Formula & Case & Theory & Remark & Result \\
\hline
Pt(MeCp)Me3 adsorbed on bare GaAs(110) & coverage 0.74 per nm², intact & r2SCAN+rVV10 & this method missed its lab check; partly dissociated, with a bond stretched by over 18% & adsorption energy (negative if bound) -1.06 eV \\
HCHO adsorbed on Al/Ru-terminated RuAl(110) & - & RPBE//rev-vdW-DF2 & the same calculation in rev-vdW-DF2 missed its lab check & adsorption energy E$_{ads}$ (negative = bound) -0.90 eV; formation energy relative to CH$_4$(g), H$_2$O(g) and H$_2$(g) 1.47 eV \\
MgCp2 adsorbed on bare monoclinic ZrO2(-111) & coverage 0.75 per nm², intact & RPBE-D3//r2SCAN+rVV10 & not checked against measurements; partly dissociated, with a bond stretched by over 18% & adsorption energy (negative if bound) -2.02 eV \\
NiCl$_2$ on Ni-terminated δ-Ni$_2$Si(100) (b < a < c setting) with 11.5 H nm⁻² preadsorbed & surface cell area 1.05 nm² & RPBE//rev-vdW-DF2 & the same calculation in rev-vdW-DF2 missed its lab check on clean surfaces & adsorption energy E$_{ads}$ (negative = bound) -1.44 eV; change in adsorption energy relative to the clean surface (positive = weaker binding) 1.31 eV \\